When the reaction Si-CH3 + HF → Si-F + CH4 of one molecule with one Si-CH3 bond in low-k organosilicate glass (SiCOH) with a 2:3 CH3:Si ratio (Si<sub>27</sub>C<sub>18</sub>O<sub>45</sub>H<sub>54</sub> supercell) (at one 1.84 Å bond picked as typical, with the attacked Si bonded to 3 O and 1 C, and the leaving C to 3 H and 1 Si at angles of 110°, 111° and 111° to the bond, at the transition state) is calculated with r²SCAN+rVV10 (remark: the glass is a bond-switching model), the imaginary frequency (rest of the glass fixed) is 716 1/cm, the Si–C distance (attacked atom to leaving atom) is 2.11 Å, the distance between the attacked Si and the F of the molecule is 1.95 Å, the F(molecule)–H(transferred) distance is 1.23 Å and the distance of the transferred hydrogen atom from the leaving carbon atom is 1.30 Å.